Calculations on a neutral S-site vacancy (V_{S}) in rhombohedral CdGa4Bi4S (R3m, No. 160) with r2SCAN+rVV10 yield a change of the net moment by a vacancy of 0.00 μB.
With r²SCAN, we obtain for a neutral C-site vacancy (V_{C}) in hexagonal Hf2Al3C4 (P6_3/mmc, No. 194) a change of the net moment by a vacancy of 0.00 μB.
Calculations on a neutral Se vacancy in CuCd2GaSe4 (I-42m) with r2SCAN+rVV10 yield a change of the net moment by a vacancy of 0.00 μB.
Calculations on a neutral S-site vacancy (V_{S}) in monoclinic AgHgS (C2/m, No. 12) with r2SCAN+rVV10 yield a change of the net moment by a vacancy of 0.00 μB.
Calculations on a neutral O-site vacancy (V_{O}) in orthorhombic PbTi2SnO6 (Amm2, No. 38) with r2SCAN+U yield a change of the net moment by a vacancy of 2 μB.
Calculations on a neutral Rh-site vacancy (V_{Rh}) in cubic ScRh2Tl (Fm-3m, No. 225) with r²SCAN yield a change of the net moment by a vacancy of 0.00 μB.
With r²SCAN, we obtain for a neutral Ga-site vacancy (V_{Ga}) in orthorhombic Sc2GaP (Cmcm, No. 63) a change of the net moment by a vacancy of 0.99 μB.
Calculations on a neutral Sn vacancy in Rb2MgSnTe4 (I-42m) with r2SCAN+rVV10 yield a change of the net moment by a vacancy of 0.00 μB.
With r²SCAN, we obtain for a neutral O-site vacancy (V_{O}) in cubic KTaO3 (Pm-3m, No. 221) a change of the net moment by a vacancy of 0.00 μB.
With r²SCAN, we obtain for a neutral Bi-site vacancy (V_{Bi}) in monoclinic BaAu2Bi2 (P2_1/m, No. 11) a change of the net moment by a vacancy of 0.00 μB.
Calculations on a neutral O vacancy in LiInSiO4 (Pnma) with r²SCAN yield a change of the net moment by a vacancy of 0.00 μB.
Calculations on a neutral Ag-site vacancy (V_{Ag}) in rhombohedral SmAg3Se3 (R-3, No. 148) with r2SCAN+rVV10 (remark: 4f moments left out) yield a change of the net moment by a vacancy of 0.00 μB.
With r²SCAN, we obtain for a neutral Se vacancy in BaCu2Se2 (Pnma) a change of the net moment by a vacancy of 0.00 μB.
Calculations on a neutral O-site vacancy (V_{O}) in triclinic Lu4Hf3O12 (P-1, No. 2) with r²SCAN yield a change of the net moment by a vacancy of 0.00 μB.
Calculations on a neutral O-site vacancy (V_{O}) in cubic K2Pb2O3 (I2_13, No. 199) with r2SCAN+rVV10 yield a change of the net moment by a vacancy of 0.00 μB.
With r²SCAN, we obtain for a neutral Al-site vacancy (V_{Al}) in hexagonal UPd2Al3 (P6/mmm, No. 191) a change of the net moment by a vacancy of 0.00 μB.
Calculations on a neutral S-site vacancy (V_{S}) in trigonal InSiS3 (P-31m, No. 162) with HSE06+D3 yield a change of the net moment by a vacancy of 0.00 μB.
Calculations on a neutral Al vacancy in CuAlTe2 (I-42d) with r²SCAN yield a change of the net moment by a vacancy of 0.00 μB.
Calculations on a neutral N vacancy in BaGaN (C2/m) with r²SCAN yield a change of the net moment by a vacancy of 1.48 μB.
Calculations on a neutral O-site vacancy (V_{O}) in LiNbO3-type MgTiO3 with HSE yield a change of the net moment by a vacancy of 0.00 μB.
With r²SCAN, we obtain for a neutral O-site vacancy (V_{O}) in monoclinic FeB2O4 (C2/c, No. 15) a change of the net moment by a vacancy of 0.00 μB.
Calculations on a neutral N-site vacancy (V_{N}) in tetragonal ZnGa2SiN4 (I-42m, No. 121) with r²SCAN yield a change of the net moment by a vacancy of 1 μB.
Calculations on a neutral Cd-site vacancy (V_{Cd}) in orthorhombic CdBeSe2 (Pna2_1, No. 33) with r2SCAN+rVV10 yield a change of the net moment by a vacancy of 0.00 μB.
Calculations on a neutral Te vacancy in BiAlTe (Pnma) with r2SCAN+rVV10 yield a change of the net moment by a vacancy of 0.00 μB.